Computed values

[optB88-vdW] MgNiGa (I4mm): density of states within about 0.2 eV of the Fermi energy = 0.368 states/eV per atom, average Fermi velocity = 6.044 10⁵ m/s
[DFT (PBEsol)] Cu3Ni (P63/mmc), on the lattice of Cu3Al: density of states within about 0.2 eV of the Fermi energy = 0.530 states/eV per atom
[TPSS] AlPN2 (P-4m2), lattice parameters set to AlBN2 values: density of states within about 0.2 eV of the Fermi energy = 0.357 states/eV per atom, average Fermi velocity = 5.995 10⁵ m/s
[hybrid DFT (HSE06)] BaMgPt2In (I-4m2): density of states within about 0.2 eV of the Fermi energy = 0.399 states/eV per atom
[DFT (LDA)] SrZn2P (I-4m2): density of states within about 0.2 eV of the Fermi energy = 0.352 states/eV per atom, average Fermi velocity = 5.602 10⁵ m/s
[hybrid DFT (HSE06)] BaMg3La2 (P4/mmm), -4.5% [110] uniaxial strain: density of states within about 0.2 eV of the Fermi energy = 0.794 states/eV per atom, strain energy per atom = 9.945 meV per atom, uniaxial stress (tension positive) = -1.865 GPa
[hybrid DFT (HSE06)] Hf3TaRh2 (P4/mmm): density of states within about 0.2 eV of the Fermi energy = 0.584 states/eV per atom
[MS2] MgSn (P-6m2), lattice parameters set to InSn values: density of states within about 0.2 eV of the Fermi energy = 0.476 states/eV per atom
[DFT (LDA)] TaNi6Cd (P4/mmm): density of states within about 0.2 eV of the Fermi energy = 0.816 states/eV per atom
[BEEF-vdW] HfTaSi (Ima2): density of states within about 0.2 eV of the Fermi energy = 0.541 states/eV per atom
[r2SCAN+D4] Ga3Al2AsBi4 (Imm2), lattice parameters set to Ga3Al2AsSb4 values: density of states within about 0.2 eV of the Fermi energy = 0.018 states/eV per atom
[optB88-vdW] Al6ZrSn (Amm2) (remark: doubtful): density of states within about 0.2 eV of the Fermi energy = 0.405 states/eV per atom